Computed values

According to HSE03, YMo3WCu3O12 in R-3, no. 148 (remark: doubtful: it includes the strain energy of another functional's geometry) has an energy of mixing from YW4Cu3O12 and YMo4Cu3O12 in the Im-3 structure of -11.88 meV/atom.